First-principles data

Task: estimate the MACE-MPA-0 (machine-learned potential) result for Pb3TaHf2O9 (P-3m1) (remark: without LO-TO splitting).
Answer: highest-frequency Γ mode without LO–TO splitting 695 1/cm

Task: estimate the HSEsol result for B2 RuGa (#221) ((001) biaxial strain, ε = +1.5%).
Answer: calculated VBM–CBM gap 0.00 eV